First-principles data

Calculations on Ti4Zr3VGe4 (space group I-42m) with HSE12s+SOC (remark: doubtful) yield a ΔE_mix vs. P4/nmm TiVGe and P4/nmm TiZrGe of 32.91 meV atom⁻¹.